First-principles data

DFT (r2SCAN) gives LaY2Pd4Ga2 [C2/m] a La 5d partial density of states at the Fermi level per eV per La atom of 0.87, a La 4f partial density of states at the Fermi level per eV per La atom of 0.090, an Y 4d partial density of states at the Fermi level per eV per Y atom of 0.81, a Pd 4d partial density of states at the Fermi level per eV per Pd atom of 0.24, a Ga 4s partial density of states at the Fermi level per eV per Ga atom of 0.037 and a Ga 4p partial density of states at the Fermi level per eV per Ga atom of 0.70. r2SCAN+U gives Ba2CoF6 [Cmce] a Co–F nearest-neighbor distance of 2.03 Å and a Ba–F nearest-neighbor distance of 2.66 Å. DFT (r2SCAN) predicts that Sr$_{2}$F$_{5}$ [#72] has an elastic tensor component C$_{44}$ of 36.5 GPa, an elastic tensor component C$_{55}$ of 41.0 GPa and an elastic tensor component C$_{66}$ of 32.7 GPa. DFT (r2SCAN) predicts that NpBa$_{3}$N$_{4}$ [#31] has a Np spin moment magnitude (with SOC) of 0.92 Bohr magnetons.